Simulation summary

Within PBEsol, ordered Ba0.5Sr0.5ZrO3 [I-42m, tetragonal] is found to have a volume of 14.2 Å^3/atom. Within PBEsol, ordered SrMo0.5W0.5O3 [C2/m, monoclinic] is found to have a volume of 12.4 Å^3/atom. Within r²SCAN+D4, InAl2As3 [Cc, monoclinic] is found to have a volume of 24.3 Å^3/atom. Zr4PtGa [I422, tetragonal] was studied in r2SCAN, where its volume equals 20.3 Å^3/atom. CaPdGa2Si [C2, monoclinic] was studied in HSE06, where its volume equals 18.4 Å^3/atom. Within PET-OMat-S (machine-learned potential), TaTi3Cu6Ga2 [Cm, monoclinic] is found to have a volume of 14.3 Å^3/atom. Ag3AuIn8 [P422, tetragonal] was studied in HSE06, where its volume equals 22.6 Å^3/atom. Within PBEsol, Fe4PdNi7 [Cmmm] is found to have a volume of 11.0 Å^3/atom.